At the r²SCAN+SOC level, C₂₇H₂₈AsI₂PPd (space group P1, no. 1) shows a SOC-induced valence-band spin splitting of 19 meV and a magnitude of the conduction-band spin splitting of 13 meV.
According to r²SCAN+rVV10, BiPb₃Pt (space group P4₂/mnm, no. 136) (remark: metallic, and in good metals electrons carry most of the heat) has a bulk modulus divided by modulus of rigidity of 3.01, a longitudinal wave velocity of 2.55 km s⁻¹, a shear-wave speed c_s of 1.22 km s⁻¹, an average sound velocity of 1.38 km s⁻¹, a Debye temperature (Θ_D) of 136 K and a minimum phonon thermal conductivity of 0.31 W/(m K).
At the r²SCAN+rVV10 shifted to the HSE06 gap level, Cd₂RbCsSb₂ (space group P-3m1, no. 164) shows a calculated offset of the absorption onset above the band gap of 0.02 eV, an optical absorption edge at 10 μm⁻¹ (direct transitions only) of 1.11 eV, an α_direct at λ = 589 nm of 17 per μm and a theoretical maximum power conversion efficiency of a 0.5 μm thick solar cell from direct absorption of 24.4 %.
According to r²SCAN, InZn₂Rh₅Y₂ (space group P4/mbm, no. 127) has a cell volume per atom of 17 Å^3/atom.
According to r²SCAN, LaNbSi3 (space group P63/mmc) has a compression modulus of 120 GPa.
At the r²SCAN level, AlGaAg (space group I4mm, no. 107) shows a reflectivity at 450 nm of 84 %, a reflectivity at 550 nm of 81 %, a reflectivity at 633 nm of 80 % and a reflectivity at 650 nm of 80 %.
At the r²SCAN level, Nb₃Ti₃Si₂ (space group R32, no. 155) shows a shear modulus of 65.0 GPa, a Young's modulus of 172 GPa, a lateral contraction ratio ν of 0.32, a mass per unit volume of 6.19 g cm⁻³, a bulk modulus of 160 GPa and a universal anisotropy index A^U of 0.21.
At the r²SCAN+rVV10 level, BiSbOSe₂ (space group P4/nmm, no. 129) shows a mass per unit volume of 7.33 g cm⁻³.
At the r²SCAN+rVV10 level, Lu2SnAt2 (space group R-3m) shows a CBM effective mass of 0.34 m₀.
According to r²SCAN+rVV10, Cu₄Ge₃SiO₁₂ (space group Pmm2, no. 25) has an a-axis hole mass m_h,a of 2.0 m₀ and a m_h* (∥ c) of 4.5 m₀.
According to r²SCAN, AgLa₅ (space group P4/mmm, no. 123) has a worst-axis ρ_0λ of 28.2 ×10⁻¹⁶ Ω m².
At the r²SCAN level, Ir₄La₂Sb₃As (space group P-4m2, no. 115) shows an absolute value of eQV_zz/h at the arsenic nucleus of 43.1 MHz and a highest zero-field quadrupole resonance frequency of the As nuclei of 21.6 MHz.